Simulation summary

r²SCAN run on cubic strontium titanate, titanium-site yttrium (Y_{Ti}) finished: nearest-neighbour Y–O distance, charge state +1 = 2.12 angstrom, magnitude of the Y displacement from its lattice site for defect charge +1 = 0.15 angstrom